HSE06 ΔSCF on r²SCAN geometries predicts that an In atom (with a share of the trapped electrons; neighbours O at 2.08, 2.12, 2.19, 2.20 and 2.34 Å; nearest metal Ga at 3.07 Å; 2.19 Å from the defect) at an O vacancy holding one H (charge -1; as H on metal; the missing O was bonded to 3 In; nearest metals In at 1.5 Å, In at 2.2 Å, Ga at 2.5 Å, In at 2.7 Å and In at 3.5 Å) in amorphous mixed oxide of indium, gallium and zinc in the atomic proportions 3:1:2 (remark: not checked against measurements; a learned potential made the glass; it may ionize in a larger cell; metals trap two of the electrons, and in HSE06 such forms are almost never as stable as charge +1; includes a lasting rearrangement of the glass; without the cell's charged background, about 0.2 eV higher per unit of positive charge) has a core-level In 3d binding-energy shift (relative to its element's mean in the defect-free film) of -0.23 eV.
PBEsol ΔSCF on HSE06 geometries gives an In atom (bonded to 5 O at 2.04 to 2.30 Å; 2.8 Å from the defect's centre; 2.4 Å into the amorphous InGa3Zn2O8 from the interface) at an O vacancy with added 2 H (charge +2; 0.9 Å into the amorphous InGa3Zn2O8 from the interface) in a stack of amorphous Al$_{2}$O$_{3}$/amorphous InGa$_{3}$Zn$_{2}$O$_{8}$ heterostructure (remark: atoms' shifts narrowly missed their lab check; one small model of the interface; includes a wider rearrangement of the stack) a core-level In 3d binding-energy shift (relative to the same atom without the defect) of 0.36 eV, an initial-state part of the In 3d shift (relative to the same atom without the defect) of 0.40 eV and a final-state (screening) part of the In 3d shift (relative to the same atom without the defect) of -0.04 eV.
HSE06 ΔSCF on r²SCAN geometries predicts that an In atom (neighbours O at 2.14, 2.16, 2.16, 2.27 and 2.34 Å; H at 1.99 Å; nearest metal Ga at 3.12 Å; 1.99 Å from the defect) at an O vacancy holding one H (charge +1; as H on metal; the missing O was bonded to 3 In; nearest metals In at 2.1 Å, In at 2.2 Å, In at 2.4 Å, In at 3.1 Å and In at 3.2 Å) in amorphous mixed oxide of indium, gallium and zinc in the atomic proportions 4:2:3 (remark: not checked against measurements; a learned potential made the glass; without the cell's charged background, about 0.2 eV higher per unit of positive charge) has a core-level In 3d binding-energy shift (relative to its element's mean in the defect-free film) of 0.27 eV.
HSE06 ΔSCF on r²SCAN geometries predicts that an In atom (neighbours O at 2.07, 2.09, 2.10, 2.14 and 2.20 Å; nearest metal In at 3.27 Å) in low-density a-InGaZnO$_{4}$ (ρ = 5.53 g/cm³) (undefected host, quenched structure no. 8) (remark: not checked against measurements; a learned potential made the glass) has a core-level In 3d binding-energy shift (relative to its element's mean in the defect-free film) of 0.00 eV.
HSE06 ΔSCF on r²SCAN geometries predicts that an In atom (with a share of the trapped electrons; neighbours O at 2.06, 2.15 and 2.17 Å; nearest metal In at 2.78 Å; 2.25 Å from the defect) at interstitial H (charge -1; as a hydroxyl; nearest metals In at 2.3 Å, In at 2.7 Å, Zn at 2.8 Å, In at 2.8 Å and Zn at 3.0 Å) in amorphous InZnO_x (In/Zn = 1/1) (remark: not checked against measurements; a learned potential made the glass; it may ionize in a larger cell; metals trap two of the electrons, and in HSE06 such forms are almost never as stable as charge +1; includes a lasting rearrangement of the glass; without the cell's charged background, about 0.2 eV higher per unit of positive charge) has a core-level In 3d binding-energy shift (relative to its element's mean in the defect-free film) of -0.23 eV.
r²SCAN ΔSCF predicts that an In atom (with a share of the trapped electrons; neighbours O at 2.15, 2.20, 2.31 and 2.42 Å; nearest metal In at 2.81 Å; 1.83 Å from the defect) at an O vacancy (charge 0; the missing O was bonded to 2 In and 2 Zn; nearest metals In at 1.3 Å, In at 1.8 Å, Zn at 2.3 Å, Zn at 2.7 Å and Ga at 3.5 Å) in amorphous In-Ga-Zn oxide (In:Ga:Zn = 2:1:1) (remark: not checked against measurements; a learned potential made the glass; includes a lasting rearrangement of the glass) has a core-level In 3d binding-energy shift (relative to its element's mean in the defect-free film) of 0.15 eV.
HSE06 ΔSCF on r²SCAN geometries gives an In atom (with a share of the trapped electrons; neighbours O at 2.22, 2.23 and 2.26 Å; nearest metal Ga at 2.85 Å; 4.18 Å from the defect) at interstitial H (charge -1; as a hydroxyl; nearest metals Ga at 2.5 Å, In at 2.7 Å, Ga at 3.2 Å, In at 3.2 Å and Ga at 3.5 Å) in amorphous mixed oxide of indium, gallium and zinc in the atomic proportions 2:2:1 (remark: not checked against measurements; a learned potential made the glass; it may ionize in a larger cell; metals trap two of the electrons, and in HSE06 such forms are almost never as stable as charge +1; includes a lasting rearrangement of the glass; without the cell's charged background, about 0.2 eV higher per unit of positive charge) a core-level In 3d binding-energy shift (relative to its element's mean in the defect-free film) of -0.70 eV.
LAK ΔSCF on r²SCAN geometries gives an In atom (neighbours O at 2.16, 2.17, 2.17 and 2.23 Å; H at 1.76 Å; nearest metal Zn at 3.05 Å; 1.76 Å from the defect) at an O vacancy holding two H (charge +2; as one H on metal and a hydroxyl; the missing O was bonded to 3 In; nearest metals In at 2.1 Å, In at 2.2 Å, In at 2.9 Å, Zn at 3.5 Å and In at 3.6 Å) in amorphous In-Zn oxide (In:Zn = 1:5) (remark: not checked against measurements; a learned potential made the glass; without the cell's charged background, about 0.2 eV higher per unit of positive charge) a core-level In 3d binding-energy shift (relative to its element's mean in the defect-free film) of 0.12 eV.